Calculated properties

1. missing O atom near the interface of an Al2O3 film on GaN(0001), 1.1 Å into amorphous Al2O3 from interface 2 (N face, (000-1), of GaN), site bonded to 3 Al: r²SCAN (remark: one site in one model; one charge is only metastable; the defect moves or rebonds away from this site; not converged with the cell's size; the same calculation in HSE06 missed its lab check) ε(-1/-2) − E_VBM, GaN 3.43 eV
2. N dangling bond (backed by three Ga) near the interface of SiO2 on the polar faces of GaN, 1.1 Å inside GaN from interface 2, SiO2/GaN on the (000-1) N face: r²SCAN (remark: one site in one model; the same calculation in HSE06 failed its lab check on Si and SiC) ε(0/-1) − E_VBM, GaN 1.32 eV
3. N vacancy in the near-interface region of Si3N4 on polar-face GaN, 1.4 Å into GaN from interface 1, Ga-polarity (0001) face of GaN touching Si3N4, 4 bonds to Ga: HISS (remark: one site in one model; the same calculation in HSE06 missed its lab check) ε(+3/+1) − E_VBM, GaN 0.86 eV, ε(+1/0) − E_VBM, GaN 3.54 eV, ε(0/-1) − E_VBM, GaN 3.72 eV